Within r2SCAN+rVV10, a Fe atom occupying a Rh lattice site (next to 2 Cu, 6 Mg and 6 Rh) in Mg5Rh6Cu (No. 12) (substitution level 1/12) is found to have an average DOS within approximately ±0.4 eV of the Fermi level of 0.643 states/eV per atom, a spin polarization near the Fermi level of -6.98 %, a net spin magnetic moment per cell of 4.035 μ_B and a largest atomic spin magnetic moment of 3.311 μ_B.

Within HSE06, a neutral Ba vacancy (11-fold site) in Ba2Ag (No. 157) (simulation box of 27 atoms) is found to have an average DOS within approximately ±0.4 eV of the Fermi level of 0.889 states/eV per atom.